Simulation summary

HSEsol run on LaScBiAlO6 in R3 finished: theoretical lowest direct band-gap energy E_dir = 3.665 eV
PBE run on InGaSbAs in R3m finished: lowest zone-centre optic mode frequency (negative when imaginary) = 40.10 1/cm